r2SCAN run on Pt3W2 (space group I4/mmm, No. 139), keeping the Cr2Pt3 lattice (remark: doubtful: it relaxed to a cell whose proportions differ from the given one's by over 8%) finished: lowest optical phonon at the zone centre (negative if imaginary) = 86.30 cm⁻¹
PBEsol run on CdRhF6 (space group R-3) finished: volume = 13.8 Å³ per atom
r²SCAN+rVV10 run on AlN3SiZn (space group P21, No. 4) finished: electron effective mass = 0.33 electron masses
BEEF-vdW run on Ag2As2BaCa (space group P-3m1, No. 164) (remark: without LO-TO splitting) finished: highest zone-center phonon = 180 cm⁻¹